Calculated properties

With r2SCAN meta-GGA, we obtain for V_O + N near the interface of a-SiO₂ on a-InGaZnO₄ (model 2) (1.8 Å into the amorphous SiO2 from interface 2) (remark: one site in one model; one charge is only metastable; the same calculation in HSE06 missed its lab check) a +3/+2 trap level above the valence band edge of amorphous InGaZnO₄ of -0.33 eV.